Computed values

tetragonal AlNaSi (P4/nmm), uniaxial [001] strain of +1.5%, laterally clamped by DFT (LDA) → density of states within about 0.2 eV of the Fermi level 0.147 states/eV per atom, energy relative to the unstrained cell 0.995 meV/atom, uniaxial stress, positive in tension 1.013 GPa
hexagonal CrNZr₂ (P6₃/mmc) by DFT-PBE → density of states within about 0.2 eV of the Fermi level 0.589 states/eV per atom, spin polarisation near the Fermi level 1.45 %, largest spin moment on one atom 2.341 μB
tetragonal Pt₅Ta₃W₂ (P4/mmm), biaxially strained by -2.25% in the (001) plane, cell otherwise fixed by DFT-PBEsol → density of states within about 0.2 eV of the Fermi level 0.664 states/eV per atom, energy relative to the unstrained cell 36.00 meV/atom, mean in-plane stress, positive in tension -16.66 GPa
PtTe (R-3m), -1.2% biaxial strain in the (10-10) plane by optB88-vdW → density of states within about 0.2 eV of the Fermi level 0.516 states/eV per atom, mean Fermi velocity 7.327 10⁵ m/s, energy relative to the unstrained cell 1.914 meV/atom, mean in-plane stress, positive in tension -1.037 GPa
BiRuO3 (R3c), +3% biaxial strain in the (0001) plane, other dimensions held by DFT-PBEsol → density of states within about 0.2 eV of the Fermi level 0.699 states/eV per atom, energy relative to the unstrained cell 30.61 meV/atom, mean in-plane stress, positive in tension 13.20 GPa
NbSi4C5 (R3m) by GFN1-xTB (tight binding) → density of states within about 0.2 eV of the Fermi level 0.434 states/eV per atom
rhombohedral IrRu (R-3m) by LAK → density of states within about 0.2 eV of the Fermi level 0.917 states/eV per atom, mean Fermi velocity 6.914 10⁵ m/s
NbSnS3Se (P3m1) by DFT (LDA) → density of states within about 0.2 eV of the Fermi level 0.498 states/eV per atom
hexagonal CNaPt₃ (P6/mmm) by WC → density of states within about 0.2 eV of the Fermi level 0.203 states/eV per atom
Se₄SnZr, 2D slab, lattice parameters set to ZrSnS₄ values by DFT (LDA) → density of states within about 0.2 eV of the Fermi level 0.206 states/eV per atom
ErV (P-6m2) by DFT-PBEsol → density of states within about 0.2 eV of the Fermi level 3.500 states/eV per atom, mean Fermi velocity 0.944 10⁵ m/s, spin polarisation near the Fermi level -60.31 %, largest spin moment on one atom 2.442 μB
tetragonal C₅Nb₂Zr₃ (I4/mmm) by LAK → density of states within about 0.2 eV of the Fermi level 0.262 states/eV per atom
orthorhombic PbSeTeZn (Fmmm), P = 4 GPa by DFT-PBEsol → density of states within about 0.2 eV of the Fermi level 0.432 states/eV per atom
trigonal Co₂NiRh (P3m1), lattice parameters set to RuRhCo₂ values by revPBE → density of states within about 0.2 eV of the Fermi level 1.087 states/eV per atom, mean Fermi velocity 2.925 10⁵ m/s, spin polarisation near the Fermi level -49.94 %, largest spin moment on one atom 1.846 μB
monoclinic GeMoSi₃Ti₃ (Pm), (001) in-plane biaxial strain of +1% by DFT-PBE → density of states within about 0.2 eV of the Fermi level 0.580 states/eV per atom
tetragonal AgGaRe₂ (P4/mmm), P = 8 GPa by DFT-r2SCAN → density of states within about 0.2 eV of the Fermi level 0.799 states/eV per atom, mean Fermi velocity 4.675 10⁵ m/s
ReS₄W, 2D slab by DFT-PBEsol → density of states within about 0.2 eV of the Fermi level 0.489 states/eV per atom
cubic GeSn (F-43m) by AM05 (remark: doubtful) → density of states within about 0.2 eV of the Fermi level 0.043 states/eV per atom
orthorhombic MnP₂V (Pmn2₁), under uniaxial strain of -2% in the [100] direction by AM05 → density of states within about 0.2 eV of the Fermi level 0.796 states/eV per atom, energy relative to the unstrained cell 3.353 meV/atom, uniaxial stress, positive in tension -4.061 GPa
MnFePtNi (P4mm) by DFT-PBE → density of states within about 0.2 eV of the Fermi level 0.710 states/eV per atom, mean Fermi velocity 3.830 10⁵ m/s, spin polarisation near the Fermi level -38.19 %, largest spin moment on one atom 3.351 μB
rutile vanadium(IV) oxide (P4₂/mnm) by DFT-PBEsol → density of states within about 0.2 eV of the Fermi level 0.504 states/eV per atom, spin polarisation near the Fermi level 82.71 %
MoNbN (P3m1), on the lattice of TaNbN by DFT-PBE → density of states within about 0.2 eV of the Fermi level 0.676 states/eV per atom, mean Fermi velocity 5.177 10⁵ m/s
gray tin (elemental tin) by DFT (LDA) → density of states within about 0.2 eV of the Fermi level 0.108 states/eV per atom, shear modulus (Hill average) 24.16 GPa, Young's modulus (Hill average) 61.63 GPa, elastic constant C11 68.90 GPa, elastic constant C12 34.21 GPa, elastic constant C44 30.15 GPa; vs experiment: C11 69.1 GPa (α (diamond cubic)), C12 29 GPa (diamond), C44 36.2 GPa (gray tin, 300 K); Sn (tetragonal (white tin), I41/amd): Young's modulus 53 GPa; Sn (β, I41/amd): shear modulus 18.4 GPa (293 K)
rhombohedral C₅Ta₄W (R-3m) by DFT-PBE → density of states within about 0.2 eV of the Fermi level 0.395 states/eV per atom